DFT results

With DFT (r2SCAN), we obtain for KBiO3 (R-3c) a V/N of 14.6 Å3/atom.
Calculations on the (11-21) surface of MoSi2 (P6222) with DFT (r2SCAN) yield an E_surf of 2.39 J/m².